RuNbO4 in Cmmm, at the lattice parameters of NbGeO4 | r²SCAN | mean distance to the nearest neighbour 1.958 Å | mean distance from the Ru site to its 6 nearest neighbours 1.977 Å
ordered VS0.5Se1.5 in Pmn21, biaxially strained by +3% in the (001) plane, cell otherwise fixed | r²SCAN+rVV10 | mean distance to the nearest neighbour 2.412 Å | shortest distance from Se to its first shell of neighbours 2.455 Å | longest distance from Se to its first shell of neighbours 2.651 Å